Calculated properties

## La8Pt17Sb14 [I4cm]
r²SCAN results
net spin moment: 0.0 Bohr magnetons per atom

## SrLaNi8B2 [No. 191]
PBEsol results
net spin moment: 0.0 Bohr magnetons per atom

## ScZn11Al [No. 44]
r²SCAN results
net spin moment: 0.0 Bohr magnetons per atom

## Pt4Cu5 [No. 139]
r²SCAN results
net spin moment: 0.0 Bohr magnetons per atom

## Sc2Mg2Pd [No. 139]
r²SCAN results
net spin moment: 0.0 Bohr magnetons per atom

## ZrTiSb [No. 139]
r²SCAN results
net spin moment: 0.0 Bohr magnetons per atom

## Hf24SnGe7O64 [No. 111]
r²SCAN results
net spin moment: 0.0 Bohr magnetons per atom

## Zr5Si2Bi2 [No. 64]
r²SCAN results
net spin moment: 0.0 Bohr magnetons per atom

## CaFe2P2 [No. 139]
PBEsol results
net spin moment: 0.0 Bohr magnetons per atom

## Y3Fe5O12 [Ia-3d]
r²SCAN results
net spin moment: 0.2 Bohr magnetons per atom
experimental value: saturation moment per atom = 0.248 μB (garnet, spontaneous moment extrapolated to 0 K)

## Mg3Pt2Al [Fd-3m]
r²SCAN results
net spin moment: 0.0 Bohr magnetons per atom

## K2BeO2 [P21/c]
r²SCAN results
net spin moment: 0.0 Bohr magnetons per atom

## Sr2(O2)F2 [No. 12]
r²SCAN results
net spin moment: 0.0 Bohr magnetons per atom

## ZrNBr [R-3m]
r2SCAN+rVV10 results
net spin moment: 0.0 Bohr magnetons per atom

## CuAu-ordered Ga2AsP
HSE06 results
net spin moment: 0.0 Bohr magnetons per atom

## In3AsO7 [No. 20]
r²SCAN results
net spin moment: 0.0 Bohr magnetons per atom

## La2Y2O [P4/mmm]
r²SCAN results
net spin moment: 0.2 Bohr magnetons per atom

## Pd5CdAs [No. 123]
r²SCAN results
net spin moment: 0.0 Bohr magnetons per atom

## AuZn3 [P63/mmc]
r²SCAN results
net spin moment: 0.0 Bohr magnetons per atom

## CoTcAs2O6 [No. 15]
r2SCAN+U results
net spin moment: 0.0 Bohr magnetons per atom

## SrCu2Si2 [No. 139]
r²SCAN results
net spin moment: 0.0 Bohr magnetons per atom

## NiCu2Zn5 [No. 139]
r2SCAN+rVV10 results
net spin moment: 0.0 Bohr magnetons per atom

## Zr2Se [No. 194]
r²SCAN results
net spin moment: 0.0 Bohr magnetons per atom

## La3GaSe6 [No. 36]
r²SCAN results
net spin moment: 0.0 Bohr magnetons per atom